substitutional Cr on the S site in freestanding 2H-WS2 monolayer was studied in r2SCAN+rVV10 (remark: a lower bound, as the guest's own compounds aren't counted; not checked against measurements), where its formation energy when neutral (W-rich, with Cr from bcc Cr) equals 2.89 eV and its formation energy when neutral (S-rich, with Cr from bcc Cr) equals 4.17 eV. substitutional chlorine on the selenium sublattice of an unsupported 2H-WSe2 monolayer at 4% tensile biaxial strain was studied in HSE06 (remark: depends on the cell's size; not checked against measurements), where its formation energy when neutral (from Cl2 gas and solid Se) equals 1.32 eV. Within rev-vdW-DF2, an adatom of O on the S face on free-standing monolayer MoSSe (Janus 2H) (remark: not checked against measurements) is found to have a formation energy when neutral (from O2 gas) of -0.58 eV. Within r2SCAN+rVV10, F adatom on a freestanding 1T-phase SnSe2 monolayer (remark: the same atoms are lower as another defect; not checked against measurements) is found to have a formation energy when neutral (from F2 gas) of -1.21 eV. Li adsorbed on free-standing single-layer 2H-MoS2 was studied in rev-vdW-DF2 (remark: depends on the cell's size; a carrier spreads over the cell; not checked against measurements), where its formation energy when neutral (from bcc Li) equals -0.26 eV. an adatom of Li on free-standing monolayer 1T-PtSe2 was studied in rev-vdW-DF2 (remark: not checked against measurements), where its formation energy when neutral (from bcc Li) equals -0.52 eV. Within r2SCAN+rVV10, W_Se in free-standing monolayer Janus 2H-WSSe (remark: not checked against measurements) is found to have a formation energy when neutral (from bcc W and solid Se) of 6.34 eV. Within rev-vdW-DF2, WSi2N4 (monolayer, freestanding) with O in place of one inner N atom (remark: not checked against measurements) is found to have a formation energy when neutral (from O2 gas and N2 gas) of -0.14 eV. Within rev-vdW-DF2, H_ad on free-standing ML SnO (remark: not checked against measurements) is found to have a formation energy when neutral (from H2 gas) of 1.20 eV. Within HSE06, Se-substitutional S in freestanding ML GaSe (remark: not checked against measurements) is found to have a formation energy when neutral (from α-S and solid Se) of -0.10 eV. Within r2SCAN+rVV10, Sb adatom on a freestanding 1T-phase SnS2 monolayer (remark: depends on the cell's size; a carrier spreads over the cell; not checked against measurements) is found to have a formation energy when neutral (from solid Sb) of 1.81 eV. Within r2SCAN+rVV10, Mo on B's site in free-standing monolayer h-BN (remark: depends on the cell's size; not checked against measurements) is found to have a formation energy when neutral (from bcc Mo and α-B) of 6.75 eV. OH on an outer site of N in free-standing monolayer MoSi2N4 was studied in r2SCAN+rVV10 (remark: not checked against measurements), where its formation energy when neutral (from O2 gas, H2 gas and N2 gas) equals 0.02 eV. W on Zr's site in free-standing monolayer 1T-ZrSe2 was studied in r2SCAN+rVV10 (remark: not checked against measurements), where its formation energy when neutral (from bcc W and hcp Zr) equals 4.51 eV. Mo_Hf point defect in suspended monolayer 1T-HfSe2 was studied in HSE06 (remark: depends on the cell's size; not checked against measurements), where its formation energy when neutral (from bcc Mo and hcp Hf) equals 3.78 eV. Within r2SCAN+rVV10, interstitial N inside the layer in free-standing monolayer ZrNCl (β) (remark: not checked against measurements) is found to have a formation energy when neutral (from N2 gas) of 3.51 eV.